We ran MACE-MPA-0 (machine-learned potential) on Zn₂PCl₂ (space group C2/m, no. 12) and found that its B0 is 33 GPa.
We ran rVV10 on SnNbS₂Se₂ (space group P6̄m2, no. 187) (P = 1 GPa) and found that its average volume per atom is 22.3 Å^3/atom.
When Sr₃AsBr₃ (space group Pm3̄m, no. 221) is calculated with DFT (PBEsol), the calculated lowest direct band-gap energy E_dir is 1.365 eV.
We ran r2SCAN+D3(BJ) on GaInSe₂Te (space group Cm, no. 8) (ε_biax = -1.5% in the (001) plane) and found that its lattice parameter a is 6.869 Å, its cell parameter along the b axis is 3.969 Å, its c lattice constant is 20.14 Å, its mass density is 5.722 g/cc, its avg. NN distance rNN is 2.545 Å and its minimum distance from Ga to its nearest neighbors is 2.325 Å.
When AgRhF4 (space group Cmmm) is calculated with SevenNet-l3i5+D3(BJ) (machine-learned potential), the average volume per atom is 15.1 Å^3/atom.
When ZnMg₂SSe₂ (space group Imm2, no. 44) is calculated with PET-OMat-S+D3(BJ) (machine-learned potential), the average volume per atom is 23.5 Å^3/atom.
When BaSrSi (space group P4₂/mmc, no. 131) is calculated with r2SCAN meta-GGA, the ΔEf is -0.41 eV/atom.
When Ba₃SSe₂ (space group P3̄m1, no. 164) is calculated with MACE-MPA-0+D3(BJ) (machine-learned potential) (remark: without LO-TO splitting), the maximum zone-center phonon frequency (no LO-TO splitting) is 214 cm⁻¹.
When Ag₅CuHf₆ (space group Cmm2, no. 35) is calculated with optB88-vdW (remark: doubtful: it includes the strain energy of another functional's geometry), the ΔEf is -0.13 eV/atom.
When SnV (space group I4/mmm, no. 139) is calculated with r2SCAN meta-GGA, the average volume per atom is 19.0 Å^3/atom.
When CoSc₄ (space group I4/m, no. 87) (ε_biax = -0.5% in the (100) plane) is calculated with r2SCAN meta-GGA, the average volume per atom is 20.8 Å^3/atom.
When TaN (space group P-62m) is calculated with WC, the electronic density of states near the Fermi level (within about 0.2 eV) is 0.099 states/eV per atom.
We ran PET-OMat-S (machine-learned potential) on Ir₂CaSiGe (space group I4mm, no. 107) (+2% biaxial strain parallel to (100), zero out-of-plane strain) and found that its frequency of the lowest Γ-point optical mode (negative values denote imaginary frequencies) is 112.4 cm⁻¹.
We ran HSE06 hybrid DFT on MoB₃ (space group R3̄m, no. 166) (+2.4% biaxial strain parallel to (0001), zero out-of-plane strain) (remark: without LO-TO splitting) and found that its maximum zone-center phonon frequency (no LO-TO splitting) is 881 cm⁻¹.
We ran DFT (PBEsol) on GaInSe₃ (space group P6₃/mmc, no. 194) and found that its B0 is 62 GPa.
When H₄SnP₂F₂ (space group C2/m, no. 12) (-3% biaxial strain parallel to (001), zero out-of-plane strain) is calculated with rVV10, the frequency of the lowest Γ-point optical mode (negative values denote imaginary frequencies) is 37.71 cm⁻¹.